DFT results

| formula | symmetry | case | functional | remark | result |
|---|---|---|---|---|---|
| cubic Cu2LuMg | #225 | - | DFT-HSE06 | doubtful: it includes the strain energy of another functional's geometry | formation enthalpy -0.17 eV per atom |
| Mn3NbZn8 | P3m1 | at 10 GPa | DFT-r2SCAN | - | electronic DOS in a window of about ±0.4 eV centered on the Fermi energy 0.439 states/eV per atom; near-E_F spin polarization -26.32 %; maximum atom-resolved spin moment 3.873 μ_B |
| cubic ZnFeMnMo | #216 | - | PBEsol+SOC | - | electronic DOS in a window of about ±0.2 eV centered on the Fermi energy 0.941 states/eV per atom; maximum atom-resolved spin moment 0.725 μ_B; largest single-atom μ_orb (magnitude) 0.023 μ_B |
| Pb2Sn2SeTe3 | C2/m | - | DFT-r2SCAN | - | unit cell dimension a 14.93 Å; unit-cell parameter b 4.504 Å; cell parameter along the c axis 7.783 Å; calculated density 7.178 g/cm3; avg. NN distance r_NN 3.121 Å; conventional unit cell angle β 99.98 ° |
| V3S2Se4 | P3m1 | on the lattice of Mo3S2Se4 | rev-vdW-DF2 | doubtful | near-E_F spin polarization -18.52 % |
| rhombohedral Zn4RbP3 | #166 | - | PBEsol+D3(BJ) | without LO-TO splitting | highest optical phonon frequency at Γ 361 cm⁻¹ |
| monoclinic CHN5Te3 | #9 | - | rVV10 | without LO-TO splitting | highest optical phonon frequency at Γ 1841 cm⁻¹ |
| tetragonal Ag8Ge | #139 | in the unit cell of Pd8Ge | DFT-PBEsol | - | theoretical band gap 0.00 eV |